compound & space group & case & method & remark & result \\
\hline
La at an Ni site in a-Ni$_{50}$Ta$_{50}$ & - & averaged over the different sites & r²SCAN & not checked against measurements; a learned potential made the glass; only 2 sites gave a value & substitution energy (against bulk La and bulk Ni) 3.46 eV \\
interstitial oxygen near the interface between amorphous Al$_2$O$_3$ and the underlying amorphous In$_3$GaZn$_2$O$_8$ & - & located 7.3 Å from interface 2 within a-In$_3$GaZn$_2$O$_8$, at q = +2 bonded to 1 In + 1 O + 1 Zn, at q = -2 bonded to 2 In + 2 Zn & HSE & one site in one model; shallow levels aren't counted & stable charge with the Fermi level at the VBM of amorphous In3GaZn2O8 2 e; stable charge with the Fermi level at the CBM of amorphous In3GaZn2O8 -2 e \\
Mo$_3$Si & Pm-3n & Zr solute, chemical potentials bounded by the elemental phases or spontaneous vacancy formation, competing compounds not considered & optB86b-vdW on r2SCAN geometries & the same calculation in r2SCAN missed its lab check & equilibrium activation energy of diffusion by Mo vacancies, from its most stable site (Mo-rich) 5.04 eV; equilibrium activation energy of diffusion by Mo vacancies, from its most stable site (Si-rich) 4.63 eV \\
HfO$_2$/GaN(0001) interface with a nearby nitrogen vacancy & - & 1.5 Å into the GaN from interface 1, the Ga face, (0001), of GaN against HfO2, at a site bonded to 4 Ga, Fermi level at the VBM of GaN, against N2 molecules & HSE & one site in one model; not converged with the cell's size; not checked against measurements & formation energy (charge -2) 10.36 eV; formation energy (charge -3) 14.11 eV \\
ordered Hf$_{0.5}$Zr$_{0.5}$O$_2$ & Pc & pair made of a gallium dopant on a hafnium site and a carbon dopant on an oxygen site, polar orthorhombic phase, Hf and Zr in alternate (001) planes, charge 0, spin 1/2, on the O site with 2 Hf and 1 Zr at a mean 2.11 Å, about C1 symmetry, nucleus: O with 1 Ga at 1.95 Å and 2 Zr at 2.02 to 2.10 Å, 2.96 Å from the atom with the most spin & PBEsol on HSE06 geometries & this charge is never the stable one & isotropic ¹⁷O hyperfine coupling a -7.59 MHz; axial ¹⁷O hyperfine coupling b (A∥ = a + 2b) -2.86 MHz; net spin on the atom (in its Voronoi cell) 0.020 electrons \\
H in place of one Ru atom 4.6 Å below the Ru(10-10) surface & - & H sits at the side of the vacancy, whose formation is included & rev-vdW-DF2 & - & height of H above the clean surface's top atoms -4.59 Å; displacement of H from the lattice site 1.14 Å; distance from H to the nearest Ru 1.85 Å; Bader charge of H -0.14 e; largest displacement of a host atom 0.06 Å \\
short-circuited Mo(110)/Pca2_1-Hf$_{0.5}$Zr$_{0.5}$O$_2$(001)/Mo(110) heterostructure & - & 8 cation planes, ordered alloy, strained bcc molybdenum electrodes, atomically sharp interfaces, single domain, cubic-fluorite-referenced polarization pointing from the bottom to the top electrode, one additional O atom between cation planes 4 and 5 from the bottom, areal density one per 79 Å², net charge zero & RPBE on r2SCAN+rVV10 geometries & not checked against measurements & formation energy of the added O (relative to O2 at 0 K, uncorrected) 1.85 eV \\
amorphous oxide with a metal composition of In:Ga:Zn = 5:1:3 & - & In atom (bonded to 5 O and 1 H; to 6 O without the defect; 2.03 Å from the defect) at an O vacancy holding one H (charge +1; as H on metal; the missing O was bonded to 2 In and 2 Zn; nearest metals Zn at 1.8 Å, In at 2.2 Å, In at 2.2 Å, Zn at 2.9 Å and Zn at 3.5 Å) & r²SCAN & not checked against measurements; a learned potential made the glass; without the cell's charged background, about 0.2 eV higher per unit of positive charge; with the core hole its sign may differ & initial-state In 1s binding-energy shift (relative to its element's mean in the defect-free film) 0.50 eV; initial-state In 1s binding-energy shift (relative to the same atom without the defect) 0.26 eV \\